DFT results

* clean Co(0001), ordered monolayer of the amine C8H19N (R-NH2 → RNH2*, R = octyl), grafting density 4.76 molecules/nm², 1 per simulation cell: rev-vdW-DF2 (remark: not checked against measurements; uncertain by about 0.2 μB) change in the ferromagnetic slab's spin moment on coating -0.4 μB per molecule